Calculated properties

## BiSbS3 in R3m, two-dimensional crystal, 2 layers
PBE+D3 results
remark: doubtful
E_vac − E_CBM: 5.2 eV

## CaCdBr4 in P2/m, sheet, 3 layers
HSE06@PBE results
E_vac − E_CBM: 3.8 eV

## HZO in Pc, (010) face, 15.1 Å film
DFT (PBEsol) results
E_vac − E_CBM: 3.6 eV

## B3BiAsSb in P3m1, (11-20) face, 7.3 Å film
hybrid DFT (HSE06) results
E_vac − E_CBM: 4.1 eV

## LiBiCl4 in C2/m, two-dimensional crystal, 2 layers
HSE06@PBE results
E_vac − E_CBM: 4.3 eV

## Hf2ZrS4Se2 in C2/m, two-dimensional crystal, 2 layers
vdW-DF-cx results
E_vac − E_CBM: 5.2 eV

## germanium in P43212, (001) face, 5.3 Å film, hydrogen-capped
DFT-LDA results
E_vac − E_CBM: 3.0 eV

## LaSi2TaO8 in I-4m2, (100) surface, 3.4 Å film
PBE0@PBE results
E_vac − E_CBM: 3.8 eV

## lutetium tantalate in Pc, (010) face, 10.1 Å film
DFT (r2SCAN) results
E_vac − E_CBM: 3.5 eV

## Si3Ge2Sn in P3m1, (11-20) surface, 8.1 Å film, hydrogen-capped
DFT (PBE) results
E_vac − E_CBM: 3.4 eV

## InGaS2 in Pmn21, (100) face, 9.4 Å film
DFT (PBE) results
E_vac − E_CBM: 4.4 eV

## boron nitride in P-6m2, two-dimensional crystal, 2 layers
r²SCAN+rVV10 results
remark: doubtful
E_vac − E_CBM: 1.1 eV
experiment: BN (cubic, F-43m): electron affinity -0.3 eV

## BiSbTe2Se in R3m, sheet, 1 layer
LDA+SOC results
remark: doubtful
E_vac − E_CBM: 5.4 eV

## rhombohedral molybdenum disulphide, two-dimensional crystal, 5 layers
hybrid DFT (HSE06) results
remark: doubtful
E_vac − E_CBM: 4.0 eV
experiment: MoS2 (P63/mmc): electron affinity 4 eV

## In2SeS in Pmn21, (100) surface, 6.1 Å film
HSE06@PBE results
E_vac − E_CBM: 4.5 eV

## gallium phosphate in I-4, (100) face, 10.0 Å film
DFT (PBE) results
E_vac − E_CBM: 5.3 eV

## Cd2ZnTe3 in Imm2, (100) face, 8.9 Å film
DFT (PBE) results
E_vac − E_CBM: 3.7 eV

## InAlPAs in R3m, (11-20) face, 10.1 Å film
DFT-LDA results
E_vac − E_CBM: 4.6 eV

## niningerite (magnesium sulfide), (001) face, 12.9 Å film
SCAN results
E_vac − E_CBM: 2.4 eV

## In4TeSe2S, two-dimensional crystal
revPBE+D3(BJ) results
remark: doubtful
E_vac − E_CBM: 4.1 eV

## Mo2SeS3, two-dimensional crystal
DFT (PBEsol) results
E_vac − E_CBM: 4.0 eV

## B6P5N, sheet
DFT (PBE) results
E_vac − E_CBM: 3.9 eV

## InGa2AsSb2 in P3m1, (11-20) face, 6.5 Å film
PBE+D3(BJ) results
E_vac − E_CBM: 4.5 eV

## MoSeTe in P3m1, two-dimensional crystal, 1 layer
DFT-LDA results
remark: doubtful
E_vac − E_CBM: 4.2 eV

## rock salt potassium hydride, (110) face, 4.0 Å film
LAK results
E_vac − E_CBM: 0.7 eV

## BiInSe3 in C2/m, two-dimensional crystal, 2 layers
PBE+D3(BJ) results
E_vac − E_CBM: 5.1 eV

## In2Al3As5 in R3m, (11-20) face, 6.2 Å film
DFT (PBEsol) results
E_vac − E_CBM: 4.9 eV

## Al2CS in R-3m, (11-20) surface, 9.6 Å film
PBE+D4 results
E_vac − E_CBM: 4.6 eV

## rock salt strontium oxide in Fm-3m, (110) face, 5.4 Å film
DFT (r2SCAN) results
E_vac − E_CBM: 1.4 eV
experiment: SrO (Fm-3m): electron affinity 1 eV

## SbVC2 in R3m, two-dimensional crystal, 1 layer
DFT (PBE) results
remark: doubtful
E_vac − E_CBM: 5.2 eV

## CdTeMoO6 in P-421m, sheet, 2 layers
HSE06@PBE results
E_vac − E_CBM: 4.4 eV

## AuAlSe2 in Pmn21, two-dimensional crystal, 3 layers
PBEsol+D3(BJ) results
remark: doubtful
E_vac − E_CBM: 4.7 eV